formula; symmetry; theory; volume [Å³ per atom]
Sr2Cu2HfSe5; C2/m; r²SCAN; 23.4